Relaxed structures from a DFT study of the reaction SiH2(NHtBu)2 → SiH2(NHtBu)* + NHtBu* (dissociative adsorption) on bare TiN(100)

They can include metastable forms and reference structures, such as a clean host or a free molecule. Learned potentials proposed many of the starting structures, and made any amorphous part.

A slab (C8H22N54SiTi52), relaxed in r2SCAN+rVV10 with the first 52 atoms held:
137
Lattice="10.77 0 0 0 10.77 0 0 0 25" pbc="T T F"
N 0 0 6
Ti 2.071 0.414 6
N 4.142 0.828 6
Ti 6.214 1.243 6
N 8.285 1.657 6
Ti 10.356 2.071 6
N 1.657 2.485 6
Ti 3.728 2.9 6
N 5.799 3.314 6
Ti 7.87 3.728 6
N 9.942 4.142 6
Ti 1.243 4.557 6
N 3.314 4.971 6
Ti 5.385 5.385 6
N 7.456 5.799 6
Ti 9.527 6.214 6
N 0.828 6.628 6
Ti 2.9 7.042 6
N 4.971 7.456 6
Ti 7.042 7.87 6
N 9.113 8.285 6
Ti 0.414 8.699 6
N 2.485 9.113 6
Ti 4.557 9.527 6
N 6.628 9.942 6
Ti 8.699 10.356 6
Ti 0 0 8.112
N 2.071 0.414 8.112
Ti 4.142 0.828 8.112
N 6.214 1.243 8.112
Ti 8.285 1.657 8.112
N 10.356 2.071 8.112
Ti 1.657 2.485 8.112
N 3.728 2.9 8.112
Ti 5.799 3.314 8.112
N 7.87 3.728 8.112
Ti 9.942 4.142 8.112
N 1.243 4.557 8.112
Ti 3.314 4.971 8.112
N 5.385 5.385 8.112
Ti 7.456 5.799 8.112
N 9.527 6.214 8.112
Ti 0.828 6.628 8.112
N 2.9 7.042 8.112
Ti 4.971 7.456 8.112
N 7.042 7.87 8.112
Ti 9.113 8.285 8.112
N 0.414 8.699 8.112
Ti 2.485 9.113 8.112
N 4.557 9.527 8.112
Ti 6.628 9.942 8.112
N 8.699 10.356 8.112
N 10.767 0 10.23
Ti 2.071 0.399 10.233
N 4.143 0.828 10.24
Ti 6.211 1.27 10.208
N 8.282 1.657 10.233
Ti 10.346 2.074 10.215
N 1.661 2.485 10.238
Ti 3.763 2.912 10.223
Ti 7.832 3.723 10.223
N 9.935 4.14 10.234
Ti 1.252 4.565 10.227
N 3.315 4.973 10.241
Ti 5.383 5.372 10.235
N 7.457 5.798 10.236
Ti 9.532 6.208 10.227
N 0.833 6.629 10.241
N 4.973 7.448 10.223
Ti 7.023 7.858 10.233
N 9.112 8.283 10.235
Ti 0.442 8.699 10.236
N 2.488 9.114 10.245
N 6.623 9.946 10.242
Ti 8.698 10.358 10.215
N 5.798 3.315 10.258
Ti 2.91 7.051 10.278
Ti 4.54 9.511 10.25
Ti 10.736 0.013 12.224
Ti 4.166 0.852 12.224
Ti 8.277 1.655 12.229
Ti 1.635 2.462 12.224
Ti 9.953 4.12 12.221
Ti 3.332 4.848 12.234
Ti 7.479 5.786 12.243
Ti 0.725 6.601 12.233
Ti 5.09 7.485 12.249
Ti 9.091 8.296 12.223
Ti 6.643 9.952 12.226
N 6.222 1.23 12.337
N 5.387 5.39 12.331
Ti 2.429 9.242 12.31
N 2.06 0.435 12.395
N 10.348 2.071 12.389
N 3.73 2.884 12.382
N 7.88 3.721 12.358
N 1.244 4.55 12.398
N 9.528 6.206 12.398
N 7.064 7.878 12.397
N 0.398 8.698 12.376
N 4.559 9.539 12.396
N 8.693 10.361 12.391
Ti 5.837 3.327 12.577
N 2.887 7.01 12.597
Si 3.28 7.296 14.234
H 4.799 7.427 14.355
N 5.798 3.336 14.535
H 7.982 5.09 14.512
N 2.661 8.877 14.692
H 0.076 8.117 14.769
H 3.437 9.53 14.792
H 0.459 10.568 14.771
H 5.086 2.708 14.899
H 8.409 2.722 14.978
H 6.442 5.865 15.008
H 2.896 6.216 15.181
C 7.231 5.173 15.309
H 1.889 0.497 15.537
C 6.642 3.795 15.63
C 0.563 8.087 15.747
C 1.104 10.516 15.652
C 1.69 9.114 15.803
C 7.791 2.803 15.879
H 0.923 7.073 15.937
H 7.393 1.812 16.111
H 7.75 5.59 16.176
H 0.498 0.002 16.524
H 10.588 8.32 16.509
H 8.436 3.122 16.704
H 4.984 4.633 16.744
C 5.795 3.918 16.902
C 2.432 9.008 17.138
H 5.352 2.95 17.157
H 3.23 9.753 17.197
H 2.878 8.017 17.252
H 6.395 4.248 17.753
H 1.751 9.175 17.975
